Computed values

r²SCAN predicts that TiV3N2 (space group Imma) has an average distance from V to its 3 nearest neighbors of 1.987 Å.
r²SCAN gives N2Ti3V (space group Imma) an average distance from V to its 3 nearest neighbors of 2.013 Å.